InGaZnO4 (amorphous, quench rate = 270 K/ps), In atom (neighbours O at 2.13, 2.13, 2.20 and 2.30 Å; H at 1.72 Å; nearest metal Zn at 3.19 Å; 1.72 Å from the defect) at interstitial H (charge -1; as H on metal; nearest metals In at 1.7 Å, Zn at 3.0 Å, Ga at 3.2 Å, Zn at 3.4 Å and Zn at 3.5 Å)
functional: DFT-r2SCAN
remark: not checked against measurements; a learned potential made the glass; usually not the lowest form at this charge; without the cell's charged background, about 0.2 eV higher per unit of positive charge; with the core hole its sign may differ
In 1s binding energy shift without final-state effects, relative to the In average in the defect-free film: -0.01 eV
initial-state In 1s core-level shift (CLS) from the same atom's binding energy in the pristine structure: -0.56 eV